Computed values

* NiFe2Ti3 [No. 123]: r2SCAN magnetisation μ_0M 0.14 T, spin polarisation at the Fermi level 13 %
* OsEu2CaO6 [No. 14]: r2SCAN magnetisation μ_0M 0.87 T, spin polarisation at the Fermi level 100 %
* K4PdPtAs2 [C2/m]: r2SCAN+rVV10 magnetisation μ_0M 0.056 T, spin polarisation at the Fermi level -41 %
* RhMnRbCl6 [No. 149]: r2SCAN+U+rVV10 magnetisation μ_0M 0.23 T
* ZrU2Tl2Se6 [No. 12]: r2SCAN+rVV10 magnetisation μ_0M 0.21 T, spin polarisation at the Fermi level 100 %
* Ru2AgKO8 [No. 12]: r2SCAN magnetisation μ_0M 0.13 T, spin polarisation at the Fermi level 100 %
* CsLiPuCl5 [C2/c]: r2SCAN+U magnetisation μ_0M 0.22 T
* Tl2Cs4O [No. 166]: r2SCAN magnetisation μ_0M 0.027 T, spin polarisation at the Fermi level -89 %
* Sr2NpVO6 [P21/c]: r2SCAN+U magnetisation μ_0M 0.34 T
* C24H38N4NiO4P2S4 [No. 2]: r2SCAN+rVV10 magnetisation μ_0M 0.029 T
* FeWTa2 [No. 123]: r2SCAN magnetisation μ_0M 0.19 T, spin polarisation at the Fermi level 23 %
* Pu3Rb3SbSe8 [No. 166]: r2SCAN+rVV10 magnetisation μ_0M 0.33 T, spin polarisation at the Fermi level 100 %
* La2NiIr4Ga3 [P-4m2]: r2SCAN magnetisation μ_0M 0.064 T, spin polarisation at the Fermi level -25 %
* LiMnPuO6 [P-31c]: r2SCAN magnetisation μ_0M 0.45 T
* PaNaRbS3 [No. 11]: r2SCAN+rVV10 magnetisation μ_0M 0.072 T
* CsCuScBr6 [P1]: r2SCAN+rVV10 magnetisation μ_0M 0.042 T